Calculated properties

We ran ωB97M-V/SMD//B3LYP-D4 on Ti–O bond cleavage in the titanium silicate cluster model Ti(OSiH3)2(OH)–OSiH3 by aqueous H2O2 with the reagent's O–O bond left intact (1 M etchant, 3 more waters treated explicitly, bond from the metal to the incoming group forms first) (remark: this method missed its lab check; includes the metal's uptake of water; the metal may hold too few waters; forms with a further bridge, which can be much lower, were left out) and found that its electronic energy of the reactant complex relative to the separated reactants is -65.9 kJ/mol, its electronic energy of the first transition state relative to the separated reactants (Ti-O forms) is -50.7 kJ/mol, its electronic energy of the first intermediate relative to the separated reactants (with the bond whole and a new group other than water on the metal) is -48.1 kJ/mol, its electronic energy of the second transition state relative to the separated reactants (3 H transfers) is -24.0 kJ/mol, its electronic energy of the second intermediate relative to the separated reactants (with the bond whole and a new group other than water on the metal) is -76.2 kJ/mol and its electronic energy of the third transition state relative to the separated reactants (2 H transfers) is -40.9 kJ/mol.

When Cl_i in a-In-Ga-Zn-O (In:Ga:Zn = 4:1:1) (mean across sites) is calculated with HSE06 (relaxed in HSE06) (remark: a learned potential made the glass; not checked against measurements; a lower hop is often missed; one hop doesn't show how mobile it is), the lowest single-hop barrier (charge -1, Cl moves to another place) is 1.65 eV.

We ran r2SCAN meta-GGA on Mo-for-Si substitution at the β-Si3N4(0001)/Si-terminated CoSi2(111) CSL interface (solute substitution for Si at a distance of 0.7 Å from the interface plane, one solute per 0.49 nm², 4:1 surface-cell coincidence, 0° rotation, strain on Si3N4 -1.2% and -1.2%) (remark: not checked against measurements; an idealized interface, with no sites tried inside the Si3N4; depends on the coverage, as the cell is narrow) and found that its segregation energy from a substitutional site in bulk CoSi2 (negative if bound) is 0.49 eV.

When the reaction Ni(iPr-dad)2(g) + 9 HCHO(g) → Ni(s) + 7 CH3CCH(g) + 4 HCN(g) + 9 H2O(g) (iPr-dad: 1,4-diisopropyl-1,4-diazabutadiene) is calculated with rev-vdW-DF2 (remark: this method missed its lab check, putting depositions too far uphill), the electronic reaction energy is 9.90 eV, the reaction free energy with each gas at 1 bar (200 °C) is 1.18 eV, the reaction free energy with each gas at 1 bar (300 °C) is -0.52 eV and the reaction free energy with each gas at 1 bar (400 °C) is -2.20 eV.

When one adsorbed Al atom on an W(100) substrate is calculated with r2SCAN+rVV10 (remark: the slab's magnetism may be an artefact), the distance to the nearest W atom (at the easiest hop's saddle) is 2.58 Å, the height above the clean surface's outermost atom (at the easiest hop's saddle) is 1.84 Å, the Bader charge (at the easiest hop's saddle) is 0.63 e and the magnitude of its Hirshfeld spin moment (at the easiest hop's saddle) is 0.00 μB.

We ran HSE06 ΔSCF on a Zr atom (bonded to 6 O at 1.97 to 2.23 Å; 2.4 Å from the defect's centre; 3.8 Å into the orthorhombic Hf0.5Zr0.5O2 from the interface) at an O vacancy (charge +2; 5.9 Å into the orthorhombic Hf0.5Zr0.5O2 from the interface) in a stack of orthorhombic-phase (100) Hf0.5Zr0.5O2 on top of a-SiO2 (remark: atoms' shifts narrowly missed their lab check; one small model of the interface; the alloy is an ordered stand-in) and found that its core-level Zr 3d binding-energy shift (relative to the same atom without the defect) is 0.25 eV.

We ran PBEsol on r2SCAN geometries on an antimony-for-silicon substitution in cubic CoSi2 (cobalt disilicide) (Fm-3m) (remark: not checked against measurements) and found that its solution energy (against bulk Sb and bulk Si) is 1.72 eV.

When gaseous GeH2(AsH3) (name: (arsine)dihydridogermanium) is calculated with binary-encounter-Bethe (BEB) theory on G0W0 levels//ωB97X-D3(BJ) (remark: not checked against measurements), the total electron-impact ionization cross section at 10 eV is 0.580 Å², the total electron-impact ionization cross section at 12 eV is 1.56 Å², the total electron-impact ionization cross section at 15 eV is 3.33 Å², the total electron-impact ionization cross section at 20 eV is 6.13 Å², the total electron-impact ionization cross section at 30 eV is 9.31 Å² and the total electron-impact ionization cross section at 50 eV is 10.9 Å².

When a germanium-for-hafnium substitution in zircon-type hafnium orthosilicate (net magnetization 1 μB (q = +1), 0 μB (q = 0)) is calculated with HSE06 hybrid DFT (remark: from an extrapolated curve; such barriers missed their lab check, and real ones can be far lower), the classical capture barrier from the configuration-coordinate curves (hole capture at charge 0) is 0.05 eV and the Marcus capture barrier (hole capture at charge 0) is 0.08 eV.

We ran r2SCAN+rVV10 on the reaction O-H* + O-Hf(OMe)3* → (O)2Hf(OMe)2* + MeOH (later ligand exchange; following O-H* + Hf(OMe)4 → O-Hf(OMe)3* + MeOH; the grafted Hf is bonded to two O of the surface) on hydroxylated m-HfO2(-111) with 2.3 terminal and 2.3 bridging OH groups per nm² (A = 1.31 nm² per surface cell) (remark: this method missed its lab check on barriers; the path ends above the lowest product, and the step's own rise may be far lower) and found that its overall barrier (largest rise from any state to a later one, desorption included) is 3.51 eV.

When the band of the O-H stretch of weakly hydrogen-bonded OH bonded to Hf and Si (mixed with the O-H stretch of hydrogen-bonded OH bonded to Si; one mode per cell) at the reacting site after the step O-HfCl3* + glycol → O-HfCl2(OCH2CH2OH)* + HCl (earlier: HfCl4 binds at O-H and loses Cl as HCl) on α-cristobalite SiO2(101) with 4.9 single silanols per nm² (1.6 nm² cell) is calculated with r2SCAN+rVV10 (remark: such values missed their lab check in r2SCAN+rVV10; the product may have lower forms; rough for a hydrogen-bonded group), the anharmonic wavenumber (Morse estimate) is 3469 cm-1.

We ran r2SCAN meta-GGA on a Zn atom (bonded to 3 O and 1 H; to 4 O without the defect; 1.76 Å from the defect) at an O vacancy holding two H (charge 0; as two H on metals; the missing O was bonded to 1 In and 2 Zn; nearest metals Zn at 1.9 Å, In at 2.1 Å, Zn at 2.1 Å, Zn at 2.8 Å and Zn at 3.0 Å) in amorphous indium gallium zinc oxide with an atomic ratio of In:Ga:Zn = 5:1:6 (remark: such values missed their lab check; a learned potential made the glass; includes a lasting rearrangement of the glass) and found that its quadrupole coupling C_Q of ⁶⁷Zn is -39.4 MHz and its field-gradient asymmetry η is 0.10.

When the reaction Si-OH + CH3OH → Si-OCH3 + H2O of one molecule with one Si-OH bond in amorphous SiO2 with one OH group to six Si (modelled as Si36O75H6) (at one 1.61 Å bond picked as typical, with the attacked Si bonded to 4 O, and the leaving O to 1 H and 1 Si at an angle of 123° to the bond) is calculated with r2SCAN+rVV10 (remark: this method missed its lab check on reaction energies; the glass is a bond-switching model), the free energy of reaction (each gas at 1 bar, with the by-product removed to the gas, 25 °C) is 0.09 eV, the free energy of reaction (each gas at 1 bar, with the by-product removed to the gas, 400 °C) is 0.14 eV and the free energy of reaction (each gas at 1 bar, with the by-product removed to the gas, 900 °C) is 0.19 eV.

When the reaction NH3 → NH2* + H* (dissociative adsorption) on bare Al(111) (1.10 nm² cell) is calculated with r2SCAN+rVV10, the H-N distance at the transition state (a bond that the reaction breaks) is 1.57 Å and the lower bound on the transition state's imaginary frequency is 1261 cm-1.

When the F-decorated O vacancy close to the interface of GeO2 on Ge(001) (z = 0.4 Å into amorphous GeO2, with z = 0 at interface 1) is calculated with HSE06 hybrid DFT (remark: one site in one model), the net spin moment (charge state 0) is 1 μB, the length of the F atom's shortest bond, to Ge (charge state 0) is 1.772 Å, the intrinsic atomic orbital (IAO) charge of the F atom (charge state 0) is -0.54 e and the largest Hirshfeld spin of one atom, on Ge (charge state 0) is 0.44 μB.

We ran r2SCAN meta-GGA on tin impurity atoms dissolved in cubic NiSi2 (nickel disilicide) (Fm-3m) (element-rich limits at μi = μi(pure element) or where a vacancy formation energy reaches zero, other compounds neglected) (remark: not checked against measurements) and found that its equilibrium activation energy of diffusion as an interstitial, from its most stable site (Ni-rich) is 6.68 eV and its equilibrium activation energy of diffusion as an interstitial, from its most stable site (Si-rich) is 6.52 eV.